[PBEsol against the same mixture] monoclinic CoRb2S3 [C2/m], compare: mixture: energy in PBEsol above the mixture of its competing phases = 80 meV per atom